Computed values

1. Cd3In2GaP3Se3 (space group Cm): hybrid DFT (HSE06) mean distance from In to its 4 nearest neighbours 2.588 Å, mean distance from Ga to its 4 nearest neighbours 2.420 Å
2. In3AlSbP3 (space group Pm, monoclinic): DFT (r2SCAN) mean distance from In to its 4 nearest neighbours 2.632 Å
3. InGaAl4N4P2 (space group Cm, monoclinic): DFT (r2SCAN) mean distance from In to its 4 nearest neighbours 2.167 Å, mean distance from Ga to its 4 nearest neighbours 2.001 Å
4. In3Ga2P4Sb (space group Cm): hybrid DFT (HSE06) mean distance from In to its 4 nearest neighbours 2.578 Å, mean distance from Ga to its 4 nearest neighbours 2.480 Å